Calculated properties

| crystal | symmetry | system | theory | volume [Å³/atom] |
|---|---|---|---|---|
| TiIrO$_4$ | No. 47 | -1% uniaxial deformation along [010] | MACE-MPA-0 (machine-learned potential) | 10.9 |